First-principles data

Within PBEsol, SrRuS<sub>3</sub> [Pnma] is found to have a density of states within about 0.4 eV of the Fermi level of 0.900 states/eV per atom, a spin polarisation near the Fermi level of -2.18 % and a largest spin moment on one atom of 0.347 μB.
CoNi5O8 [F-43m] (+2% biaxial strain in the (111) plane) was studied in HLE17, where its density of states within about 0.4 eV of the Fermi level equals 0.769 states/eV per atom, its spin polarisation near the Fermi level equals 33.27 % and its largest spin moment on one atom equals 2.424 μB.
Within vdW-DF3-opt1, Sc<sub>3</sub>Ni<sub>2</sub>Cu [P-3m1] (-1.6% biaxial strain in the (0001) plane) is found to have a density of states within about 0.4 eV of the Fermi level of 0.720 states/eV per atom.
CoNiZnO<sub>4</sub> [Imma] (on the lattice of CoPdZnO4) was studied in PBEsol, where its density of states within about 0.4 eV of the Fermi level equals 0.476 states/eV per atom, its spin polarisation near the Fermi level equals 44.97 % and its largest spin moment on one atom equals 0.832 μB.
AuSnSb [P2<sub>1</sub>3] (+3% biaxial strain in the (001) plane, other dimensions held) was studied in r²SCAN, where its density of states within about 0.4 eV of the Fermi level equals 0.435 states/eV per atom, its energy relative to the unstrained cell equals 24.11 meV/atom and its mean in-plane stress, positive in tension equals 4.650 GPa.
NbMn<sub>2</sub>Ga [Fm-3m] (no spin) was studied in r²SCAN, where its density of states within about 0.4 eV of the Fermi level equals 1.408 states/eV per atom and its energy relative to the ferromagnetic start equals 553.2 meV per Mn atom.
Within MS1, CoPt<sub>3</sub>Al<sub>12</sub> [P4/mmm] (-2.25% biaxial strain in the (001) plane) is found to have a density of states within about 0.4 eV of the Fermi level of 0.395 states/eV per atom and a mean in-plane stress, positive in tension of -6.770 GPa.
MgNi<sub>2</sub> [Pnma] was studied in BEEF-vdW, where its density of states within about 0.4 eV of the Fermi level equals 1.128 states/eV per atom.
Within PBEsol, LaCuN<sub>3</sub> [R-3m] (on the lattice of LaCuO3) is found to have a density of states within about 0.4 eV of the Fermi level of 0.701 states/eV per atom.
Within r2SCAN-L, Co<sub>2</sub>AgAl<sub>4</sub> [R-3m] (no spin) is found to have a density of states within about 0.4 eV of the Fermi level of 0.675 states/eV per atom.
Within LDA, PdAg<sub>2</sub>Cu<sub>3</sub>Sn<sub>6</sub> [P3m1] is found to have a density of states within about 0.4 eV of the Fermi level of 0.372 states/eV per atom.
Within PBEsol, FeCoB2 [P21/m] (P21/m order with 60% unlike pairs) is found to have a density of states within about 0.4 eV of the Fermi level of 0.705 states/eV per atom, a spin polarisation near the Fermi level of -31.35 %, a largest spin moment on one atom of 0.662 μB and an energy relative to the Amm2 order of 8.389 meV/atom.